First-principles data

[HSE06 + spin-orbit coupling] In0.125Al0.8125Ga0.0625N–In0.125Al0.4375Ga0.4375N heterointerface, coherently strained to (0001)-oriented GaN (remark: this method failed a lab check: barrier for holes): valence band step from the second layer to the first layer = -0.193 eV
[a dielectric-dependent hybrid + spin-orbit coupling] β-(Al0.25Ga0.75)2O3–β-(Al0.625Ga0.375)2O3 heterointerface, coherently strained to (010)-oriented β-(Al0.25Ga0.75)2O3 (remark: this method failed a lab check: barrier for holes): valence band step from the second layer to the first layer = 0.119 eV
[a dielectric-dependent hybrid + spin-orbit coupling] β-AlGaO3–β-(Al0.75Ga0.25)2O3 heterointerface, coherently strained to (−201)-oriented β-(Al0.75Ga0.25)2O3 (remark: this method failed a lab check: barrier for holes): valence band step from the second layer to the first layer = 0.170 eV
[a dielectric-dependent hybrid + spin-orbit coupling] PbSnO3/NaNbO3 on GdScO3(001): valence band step from the second layer to the first layer = 0.480 eV, computed E_g(first layer) = 3.220 eV, computed E_g(second layer) = 3.260 eV